Computed values

RPBE on r2SCAN geometries gives Cr_Ir at the (111) intrinsic stacking fault in Ir (Fm-3m, cubic) (remark: not checked against measurements; this method finds another magnetic state) a ΔE_seg (site adjacent to the fault plane, nearest position, negative = segregation favored) of -0.161 eV.